Simulation summary

1. cubic In2O3, point defect Ga_In, S6-symmetric In site, charge +2: DFT-HSE06 (remark: rough, as an atom is too loosely held to be harmonic) smallest eigenvalue of the on-site force-constant matrix of Ga 6.2 eV/Å², Ga self-force constant in the principal direction of intermediate stiffness 23.9 eV/Å², on-site IFC of Ga (stiffest axis) 24.6 eV/Å²